Calculated properties

According to optB88-vdW, Ba$_{2}$CoB$_{2}$O$_{6}$ (#166) (ε$_{biax}$ = +3.6% in the (0001) plane, all other strains zero) has a magnetic moment of 0.3 μB per atom.

At the PBEsol level, FeNbF$_{6}$ (#225) (P = 4.5 GPa) shows a density of states within about 0.2 eV of the Fermi level of 0.547 states/eV per atom, a spin polarisation near the Fermi level of -100 % and a largest spin moment on one atom of 3.495 μB.

According to PBEsol, Ir$_{3}$Al (#140) (P = 5 GPa) has a reflectance at 589 nm of 57.28 %, a refractive index at 589 nm of 3.931, an extinction coefficient at 589 nm of 3.534, a refractive index at 193 nm of 1.720 and an extinction coefficient at 193 nm of 1.932.

At the LDA level, Pb$_{4}$ZnSeTe$_{4}$ (#160) (remark: doubtful: the gap is so narrow that the bands may be inverted) shows a hole mass (harmonic mean over directions) of 0.236 m_e.

According to PBEsol, Ag$_{2}$PdF$_{3}$Br (#38) (remark: without LO-TO splitting) has a highest zone-center phonon of 505 cm⁻¹.

According to r²SCAN+rVV10, Pb$_{2}$Bi$_{2}$Te$_{5}$ (#164) has a density of 7.980 g/cm³, a mean distance to the nearest neighbour of 3.151 Å, a lattice constant a of 4.499 Å, a lattice constant c of 34.92 Å and a mean distance from the Te site to its first shell of neighbours of 3.212 Å. Experiment gives Pb2Bi2Te5 (Pb2Bi2Se5 type, P-3m1) a density of 8.1 g/cm³ (film, from lattice parameters, electron diffraction).

At the revTPSS level, Ca$_{2}$AgSbS$_{4}$ (#74) (ordered, space group Imma, 62% unlike pairs) (remark: doubtful: it includes the strain energy of another functional's geometry) shows an energy relative to the P2/m order of -13.94 meV/atom.

According to vdW-DF3-opt1, BaAuSeF (#129) has a lowest optical phonon at the zone centre (negative if imaginary) of -60.23 cm⁻¹.

According to PBEsol, A15 Nb$_{3}$Al (#223) (P = 3 GPa) has a volume of 17 Å³ per atom.

According to MS0, Y$_{3}$PBi$_{2}$ (#164) has a density of states within about 0.2 eV of the Fermi level of 0.176 states/eV per atom.

According to r²SCAN+D3(BJ), C4MnNO5 (C2/c) has a calculated smallest direct gap of 2.736 eV.

At the optB86b-vdW level, Pd5Sn2 (P4/mmm) shows a formation energy of -0.5 eV per atom.

According to rSCAN, Mg$_{2}$CdZnO$_{4}$ (#156) (ε$_{biax}$ = +2.4% in the (0001) plane, all other strains zero) has a calculated smallest direct gap of 1.223 eV.

At the r2SCAN level, body-centered cubic Ag$_{3}$PO$_{4}$ (+1.6% strain along the [001] axis, no transverse cell relaxation) shows a median energy of the optical transitions of 8.187 eV, an energy relative to the unstrained cell of 0.954 meV/atom and a uniaxial stress, positive in tension of 1.813 GPa.

According to DD-PBE0, BaMgPF (#129) has a calculated band gap of 2.7 eV.

According to PBEsol+SOC, NdAgSeTe (#166) has a largest spin moment on one atom of 2.917 μB and a largest orbital moment on one atom, in size of 2.060 μB.

At the BEEF-vdW level, W$_{6}$NiGa (#200) shows a reflectance at 589 nm of 57.99 %, a refractive index at 589 nm of 3.864, a refractive index at 193 nm of 1.907 and an extinction coefficient at 193 nm of 2.882.

At the HSE06 level, BaSrRhH$_{5}$ (#44) (+2.4% strain along the [100] axis, no transverse cell relaxation) shows a mean distance to the nearest neighbour of 1.968 Å, a shortest distance from Rh to its first shell of neighbours of 1.679 Å and a longest distance from Rh to its first shell of neighbours of 1.801 Å.

At the LDA (VWN) level, Y$_{2}$CoPt (#123) shows a calculated band gap of 0.0 eV.

According to TASK, Ti4Co3IrP4 (P-43m) has a calculated smallest direct gap of 1.306 eV.

At the HSE06 level, Tl$_{2}$Cu$_{2}$TiSe$_{4}$ (#12) (remark: doubtful) shows a calculated smallest direct gap of 0.388 eV.

At the MEAM (force field) level, Co$_{3}$Al$_{2}$ (#123) (+0.5% biaxial strain parallel to (001)) shows an energy relative to the unstrained cell of 0.474 meV/atom and a mean in-plane stress, positive in tension of 1.299 GPa.

At the r²SCAN+SOC level, Ta$_{3}$V$_{3}$In$_{2}$ (#107) shows a formation energy of 0.0 eV per atom.

At the PBEsol level, RbCuWO$_{4}$ (#82) (-1.5% biaxial strain parallel to (001)) shows a volume of 18 Å³ per atom.